Crystal & System & Method & Remark & Logarithmic equilibrium constant log K at 25 °C \\
\hline
aqueous ligand exchange reaction [MoO$_{4}$]²⁻ + C$_{2}$H$_{4}$O$_{3}$ → [MoO$_{3}$(C$_{2}$H$_{2}$O$_{3}$)]²⁻ + H$_{2}$O & ligand, in any protonation state: glycolate & DLPNO-CCSD(T)/CBS//B3LYP-D4 plus ωB97M-V/SMD solvation with no outer waters & not checked against measurements, and ωB97M-V/SMD's mean absolute error on binding constants is 8.1 log units & 7.2 \\
aqueous ligand exchange reaction [HfF$_{5}$(OH)]²⁻ + HF → [HfF$_{6}$]²⁻ + H$_{2}$O & - & r²SCAN-D4/SMD//B3LYP-D4 with 12 explicit outer waters & not checked against measurements, and ωB97M-V/SMD's mean absolute error on binding constants is 1.8 log units & 5.5 \\